DFT results

clean TiN (100) facet, Mo(CO)6 adsorbed on a full inhibitor layer of pyridine (bound by pyridine → C5H4N* + ½ H2; 4.5 per nm²), less one molecule per cell,, 1.78 nm² supercell / r²SCAN+rVV10 (remark: its electronic state is in doubt) / smallest separation between an O atom of the molecule and an H atom of an inhibitor: 2.34 Å / z-position of the precursor Mo relative to the top heavy atom of the undisturbed layer: 2.8 Å / Bader charge of the adsorbate: -0.12 e